Formula	Symmetry	Functional	Plasma frequency ωp [eV]	rms Fermi velocity ⟨v_F²⟩^(1/2) [×10⁵ m/s]	ρ·λ [×10⁻¹⁶ Ω m²]	Lowest plasma frequency ωp [eV]	Maximum plasma energy ħω_p [eV]	ρλ product along the best axis [×10⁻¹⁶ Ω m²]
La6Ni2Ge	Immm	r2SCAN meta-GGA	1.98	2.25	30.1	1.71	2.14	27.1
Ca3Y3MgTe8	R-3m	r2SCAN+rVV10	2.32	5.35	49.1	2.20	2.38	47.4